DFT results

compound & system & method & remark & shortest edge of the pseudocubic cell [Å] & middle edge of the pseudocubic cell [Å] & longest edge of the pseudocubic cell [Å] \\
\hline
antipolar o-Hf$_{0.5}$Zr$_{0.5}$O$_{2}$ (Pbca) with 6.25% La cation substitution compensated by 1.56% vacancies on the O sublattice & stress-free, one quasi-random Hf15Zr15La2O63 cell & DFT-PBEsol & not checked against measurements & 5.036 & 5.103 & 5.260 \\
t-phase ZrO$_{2}$ (space group P42/nmc) with 12.5 cation% Gd and 12.5 cation% Nb & stress-free, one quasi-random Zr24Gd4Nb4O64 cell & DFT (LDA) & not checked against measurements & 5.068 & 5.085 & 5.127 \\
monoclinic (P21/c) ZrO2 with Y on 9.38% of the cation sites and V on 9.38% of the cation sites & stress-free, one quasi-random Zr26Y3V3O64 cell & r²SCAN+rVV10 & not checked against measurements & 5.133 & 5.173 & 5.375 \\
tetragonal (P42/nmc) Hf0.25Zr0.75O2 with Ge on 3.12% of the cation sites & stress-free, one quasi-random Zr24Hf7GeO64 cell & DFT-HSE06 & not checked against measurements & 5.066 & 5.066 & 5.196 \\
monoclinic (P21/c) Hf0.5Zr0.5O2 with In on 12.5% of the cation sites and Ta on 12.5% of the cation sites & stress-free, one quasi-random Hf12Zr12In4Ta4O64 cell & DFT-HSE06 & not checked against measurements & 5.129 & 5.167 & 5.317 \\
tetragonal P42/nmc Hf$_{0.5}$Zr$_{0.5}$O$_{2}$ with Sc substituting 12.5% of the cation sites and charge-compensating vacancies on 3.12% of the O sites & clamped to the polar phase's (111) plane at +2% biaxial strain, in its own lowest orientation, one quasi-random Hf14Zr14Sc4O62 cell & DFT-r2SCAN & not checked against measurements; the tetragonal cell is distorted, and is tetragonal only on average & 5.112 & 5.122 & 5.195 \\
Ni-doped monoclinic HfO$_{2}$ (P21/c) with Ni on 6.25% of cation sites and charge-compensating vacancies on 3.12% of O sites & stress-free, one quasi-random Hf30Ni2O62 cell & DFT (LDA) & not checked against measurements & 5.053 & 5.114 & 5.222 \\
Al,F-codoped monoclinic ZrO$_{2}$ (P21/c) with Al on 12.5% of cation sites and F on 6.25% of anion sites & stress-free, one quasi-random Zr28Al4O60F4 cell & DFT (LDA) & not checked against measurements & 5.049 & 5.093 & 5.278 \\
Ba-doped monoclinic ZrO$_{2}$ (P21/c) with Ba on 3.12% of cation sites and charge-compensating vacancies on 1.56% of O sites & clamped to the polar phase's (111) plane at +2% biaxial strain, in its own lowest orientation, one quasi-random Zr31BaO63 cell & DFT (LDA) & not checked against measurements & 4.934 & 5.095 & 5.307 \\
Si-substituted Hf$_{0.5}$Zr$_{0.5}$O$_{2}$ (monoclinic, P21/c) with a Si cation fraction of 6.25% & clamped to the polar phase's (001) plane at +3% biaxial strain, in its own lowest orientation, one quasi-random Hf15Zr15Si2O64 cell & DFT-PBEsol & not checked against measurements & 5.095 & 5.168 & 5.441 \\
antipolar orthorhombic (Pbca) HfO2 with Y on 3.12% of the cation sites and F on 1.56% of the anion sites & stress-free, one quasi-random Hf31YO63F cell & DFT-PBEsol & not checked against measurements & 5.001 & 5.059 & 5.225 \\
tetragonal P42/nmc Hf$_{0.5}$Zr$_{0.5}$O$_{2}$ with Sc substituting 6.25% of the cation sites and charge-compensating vacancies on 1.56% of the O sites & stress-free, one quasi-random Hf15Zr15Sc2O63 cell & r²SCAN+rVV10 & not checked against measurements & 5.063 & 5.064 & 5.163 \\
polar Pca2₁ phase of HfO$_{2}$ with 6.25 cat.% Si & clamped to the polar phase's (001) plane at +1% biaxial strain, in its own lowest orientation, one quasi-random Hf30Si2O64 cell & DFT (LDA) & not checked against measurements & 4.919 & 4.998 & 5.259 \\
HfO$_{2}$ (Pbcn, SG 60) & clamped to the polar phase's (011) plane at +3% biaxial strain, in its own lowest orientation & DFT (LDA) & not checked against measurements & 4.767 & 5.338 & 5.605 \\
tetragonal P42/nmc Hf$_{0.5}$Zr$_{0.5}$O$_{2}$ with La substituting 12.5% of the cation sites and charge-compensating vacancies on 3.12% of the O sites & stress-free, one quasi-random Hf14Zr14La4O62 cell & r²SCAN+rVV10 & not checked against measurements; the tetragonal cell is distorted, and is tetragonal only on average & 5.159 & 5.169 & 5.176 \\
Gd-doped monoclinic Hf$_{0.5}$Zr$_{0.5}$O$_{2}$ (P21/c) with Gd on 6.25% of cation sites and charge-compensating vacancies on 1.56% of O sites & clamped to the polar phase's (111) plane at +2% biaxial strain, in its own lowest orientation, one quasi-random Hf15Zr15Gd2O63 cell & r²SCAN+rVV10 & not checked against measurements & 4.991 & 5.141 & 5.330 \\
tetragonal P42/nmc HfO$_{2}$ with In substituting 18.8% of the cation sites and charge-compensating vacancies on 4.69% of the O sites & stress-free, one quasi-random Hf26In6O61 cell & DFT-PBEsol & not checked against measurements; the tetragonal cell is distorted, and is tetragonal only on average & 5.083 & 5.101 & 5.108 \\
antipolar orthorhombic (Pbca) HfO2 with Al on 6.25% of the cation sites and compensating vacancies on 1.56% of the O sites & clamped to the polar phase's (001) plane at -1% biaxial strain, in its own lowest orientation, one quasi-random Hf30Al2O63 cell & r²SCAN+rVV10 & not checked against measurements & 4.948 & 5.042 & 5.171 \\
polar orthorhombic (Pca21) ZrO2 & clamped to the polar phase's (111) plane at 0% biaxial strain, in its own lowest orientation & r²SCAN+rVV10 & not checked against measurements & 5.061 & 5.083 & 5.271 \\
monoclinic (P21/c) ZrO2 with Ba on 3.12% of the cation sites and compensating vacancies on 1.56% of the O sites & stress-free, one quasi-random Zr31BaO63 cell & r²SCAN+rVV10 & not checked against measurements & 5.125 & 5.260 & 5.293 \\
monoclinic HfO$_{2}$ (P21/c) with Y on 6.25% of its metal sites, 1.56% of its O sites vacant as charge compensation and an extra 1.56% vacant without it & stress-free, one quasi-random Hf30Y2O62 cell & DFT-PBEsol & not checked against measurements & 5.113 & 5.189 & 5.280 \\
Sc-doped polar orthorhombic Hf$_{0.5}$Zr$_{0.5}$O$_{2}$ (Pca2₁) with Sc on 6.25% of cation sites and charge-compensating vacancies on 1.56% of O sites & clamped to the polar phase's (111) plane at +2% biaxial strain, in its own lowest orientation, one quasi-random Hf15Zr15Sc2O63 cell & r²SCAN+rVV10 & not checked against measurements & 5.077 & 5.112 & 5.284 \\
monoclinic (P21/c) ZrO2 with Ta on 12.5% of the cation sites and compensating vacancies on 3.12% of the cation sites & stress-free, one quasi-random Zr27Ta4O64 cell & DFT (LDA) & not checked against measurements & 5.064 & 5.165 & 5.213 \\
In,Nb co-doped antipolar orthorhombic Pbca ZrO$_{2}$ with 6.25% In and 6.25% Nb on the cation sites & stress-free, one quasi-random Zr28In2Nb2O64 cell & DFT-PBEsol & not checked against measurements & 5.016 & 5.070 & 5.243 \\